Calculated properties

formula; symmetry; method; remark; result
tetragonal HfTiGe₂O₈; I4̄, tetragonal; DFT-r2SCAN; -; "mass per unit volume 6.987 g/cm3; average distance from each atom to its closest neighbor 1.820 Å; lattice constant a 4.776 Å; unit-cell edge length c 10.41 Å; avg. distance from Hf to its 8 NNs 2.180 Å; avg. distance from Ti to its 8 NNs 2.120 Å"
tetragonal Cu₂GaAlSe₄; I4̄, tetragonal; DFT-r2SCAN; -; "mass per unit volume 5.159 g/cm3; average distance from each atom to its closest neighbor 2.412 Å; lattice constant a 5.603 Å; unit-cell edge length c 11.07 Å; Se-site bond length averaged over the 4 nearest neighbours 2.416 Å"
tetragonal TaRh₂Al₃; P4/mmm, tetragonal; DFT-r2SCAN; -; "mass per unit volume 9.047 g/cm3; average distance from each atom to its closest neighbor 2.611 Å; lattice constant a 2.939 Å; unit-cell edge length c 9.940 Å; Ta-site bond length averaged over the 12 nearest neighbours 2.883 Å"
trigonal Hf₂SnZrSe₈; P3m1, trigonal; r²SCAN+rVV10; -; "mass per unit volume 6.477 g/cm3; average distance from each atom to its closest neighbor 2.685 Å; lattice constant a 3.779 Å; unit-cell edge length c 24.85 Å; Zr-site bond length averaged over the 6 nearest neighbours 2.690 Å"
BaAu2BAs; I4mm; DFT-r2SCAN; -; "mass per unit volume 8.608 g/cm3; average distance from each atom to its closest neighbor 2.312 Å; lattice constant a 4.242 Å; unit-cell edge length c 13.23 Å; Au-site bond length averaged over the 2 nearest neighbours 2.217 Å"
cubic IrRh₃In₄; Im3̄m, cubic; DFT-r2SCAN; -; "mass per unit volume 12.06 g/cm3; average distance from each atom to its closest neighbor 2.779 Å; lattice constant a 6.418 Å; avg. distance from Rh to its 8 NNs 2.779 Å; avg. distance from Ir to its 8 NNs 2.779 Å"
monoclinic LiY₂RuO₆; P2₁/c, monoclinic; DFT-HSE06; not the ground state; "mass per unit volume 5.659 g/cm3; average distance from each atom to its closest neighbor 2.007 Å; lattice constant a 5.259 Å; length of lattice vector b 5.654 Å; unit-cell edge length c 9.118 Å; lattice parameter β (conventional cell) 124.2 °"
tetragonal CrAl₃; I4/mmm, tetragonal; DFT-r2SCAN; not the ground state; "mass per unit volume 3.797 g/cm3; average distance from each atom to its closest neighbor 2.687 Å; lattice constant a 3.800 Å; unit-cell edge length c 8.054 Å; Cr-site bond length averaged over the 12 nearest neighbours 2.741 Å"
monoclinic CoGeSTe; Cm, monoclinic; DFT-PBEsol; -; "mass per unit volume 6.371 g/cm3; average distance from each atom to its closest neighbor 2.354 Å; lattice constant a 6.427 Å; length of lattice vector b 3.681 Å; unit-cell edge length c 13.00 Å; lattice parameter β (conventional cell) 99.08 °"
monoclinic Mg₃Pt₆Co₂Ni; C2/m, monoclinic; DFT-r2SCAN; -; "mass per unit volume 13.74 g/cm3; average distance from each atom to its closest neighbor 2.651 Å; lattice constant a 8.072 Å; length of lattice vector b 7.224 Å; unit-cell edge length c 6.217 Å; lattice parameter β (conventional cell) 108.8 °"
Hg3GeS4; P1; rVV10; -; "mass per unit volume 6.717 g/cm3; average distance from each atom to its closest neighbor 2.387 Å; lattice constant a 5.445 Å; length of lattice vector b 6.464 Å; unit-cell edge length c 6.574 Å; d_avg (S site to first-shell neighbours) 2.265 Å"
orthorhombic TiFeMo; Imma, orthorhombic; DFT-r2SCAN; -; "mass per unit volume 7.694 g/cm3; average distance from each atom to its closest neighbor 2.563 Å; lattice constant a 5.040 Å; length of lattice vector b 5.112 Å; unit-cell edge length c 6.690 Å; Fe-site bond length averaged over the 6 nearest neighbours 2.487 Å"
trigonal GePb₂; P3m1, trigonal; DFT-r2SCAN; -; "mass per unit volume 7.667 g/cm3; average distance from each atom to its closest neighbor 2.775 Å; lattice constant a 4.575 Å; unit-cell edge length c 23.28 Å; Pb-site bond length averaged over the 4 nearest neighbours 2.903 Å"
cubic AgCdIrH₆; F4̄3m, cubic; DFT-HSE06; -; "mass per unit volume 8.306 g/cm3; average distance from each atom to its closest neighbor 1.838 Å; lattice constant a 6.943 Å; Ag-site bond length averaged over the 12 nearest neighbours 2.456 Å"
rhombohedral InGa₃Sb₂As₂; R3m, rhombohedral; DFT-r2SCAN; -; "mass per unit volume 5.464 g/cm3; average distance from each atom to its closest neighbor 2.532 Å; lattice constant a 4.255 Å; unit-cell edge length c 41.71 Å; Sb-site bond length averaged over the 4 nearest neighbours 2.654 Å"
triclinic Cu₂GaBTe₃Se; P1, triclinic; DFT-HSE06; -; "mass per unit volume 5.968 g/cm3; average distance from each atom to its closest neighbor 2.304 Å; lattice constant a 5.761 Å; length of lattice vector b 5.807 Å; unit-cell edge length c 6.863 Å; mean nearest-neighbour (NN) separation for selenium 2.087 Å"
hexagonal Mg₂Cu; P6₃/mmc, hexagonal; DFT-r2SCAN; -; "mass per unit volume 3.572 g/cm3; average distance from each atom to its closest neighbor 2.719 Å; lattice constant a 4.590 Å; unit-cell edge length c 5.715 Å; Cu-site bond length averaged over the 11 nearest neighbours 2.884 Å"
cubic Cr₂Pt; Fd3̄m, cubic; DFT-PBEsol; -; "mass per unit volume 13.39 g/cm3; average distance from each atom to its closest neighbor 2.494 Å; lattice constant a 6.669 Å; Pt-site bond length averaged over the 16 nearest neighbours 2.796 Å"
rhombohedral Nb₂B; R3m, rhombohedral; DFT-r2SCAN; -; "mass per unit volume 7.639 g/cm3; average distance from each atom to its closest neighbor 2.389 Å; lattice constant a 3.022 Å; unit-cell edge length c 32.42 Å; d_avg (Nb site to first-shell neighbours) 2.825 Å"
orthorhombic InGaNBi; Pmn2₁, orthorhombic; DFT-r2SCAN; -; "mass per unit volume 7.601 g/cm3; average distance from each atom to its closest neighbor 2.199 Å; lattice constant a 3.858 Å; length of lattice vector b 7.105 Å; unit-cell edge length c 6.496 Å; Bi-site bond length averaged over the 4 nearest neighbours 2.766 Å"
rhombohedral Ti₂CAs; R3m, rhombohedral; DFT-r2SCAN; -; "mass per unit volume 5.716 g/cm3; average distance from each atom to its closest neighbor 2.270 Å; lattice constant a 3.162 Å; unit-cell edge length c 18.38 Å; shortest Ti nearest-neighbor distance 2.135 Å"
ZnCd5O6; P31m; DFT-r2SCAN; -; "mass per unit volume 6.490 g/cm3; average distance from each atom to its closest neighbor 2.098 Å; lattice constant a 6.177 Å; unit-cell edge length c 5.601 Å; avg. distance from Zn to its 4 NNs 1.979 Å; avg. distance from Cd to its 4 NNs 2.197 Å"
triclinic Sn₃PtS₄Se₂Te₂; P1, triclinic; r²SCAN+D3(BJ); -; "mass per unit volume 6.058 g/cm3; average distance from each atom to its closest neighbor 2.552 Å; lattice constant a 6.534 Å; length of lattice vector b 7.083 Å; unit-cell edge length c 7.549 Å; avg. distance from Pt to its 6 NNs 2.526 Å"
cubic NbAl; Fd3̄m, cubic; DFT-r2SCAN; -; "mass per unit volume 5.966 g/cm3; average distance from each atom to its closest neighbor 2.788 Å; lattice constant a 6.439 Å; Nb-site bond length averaged over the 8 nearest neighbours 2.788 Å"